DFT results

crystal  symmetry  functional  average volume per atom [Å³ per atom]
Rb₂BiNpTe₄  #10  r²SCAN+rVV10  38.6
Mo₃Al₂GeSi₃  #5  DFT-r2SCAN  14.2
Sr2Rh3AgBi4  P-4m2  r²SCAN+rVV10  24.6
Hf₁₁Ni₄Zn₉  #65  DFT-r2SCAN  16.9
SrZn₃  #63  DFT-r2SCAN  21.7
K₃Y₃TeS₈  #166  r²SCAN+rVV10  26.9
CaY₃Pd₁₂  #123  DFT-r2SCAN  17.2
Rb₂LiAmCl₆  #225  r²SCAN+rVV10  27.9
TlUTiTe5  Pmma  r²SCAN+rVV10  31.7
Mg₄RhBi  #15  DFT-r2SCAN  24.5
Zr6AsS2  Pnnm  DFT-r2SCAN  19.2
KCaCuCl₄  #11  r²SCAN+rVV10  24.3
SmMo₂O₇F  #13  DFT-r2SCAN  15.3
V4CN  C2/m  DFT-r2SCAN  10.6
RbIn₅Br₆  #12  r²SCAN+rVV10  36.0
Mn₂PdS₄  #12  DFT-r2SCAN  17.2
URhSn  #189  DFT-r2SCAN  21.4
Na₃SmDy₂Se₆  #12  r²SCAN+rVV10  25.4
MnTa₂S₆  #12  r²SCAN+rVV10  19.5
TiVIr₂  #123  DFT-r2SCAN  14.4
CuAl5Te8  P-42m  r²SCAN+rVV10  30.1
Pd₇GeP₂  #139  DFT-r2SCAN  15.1
Ti2Ni2IrCuAl2  P-4m2  DFT-r2SCAN  13.2
Zr₂NiIr  #11  DFT-r2SCAN  17.5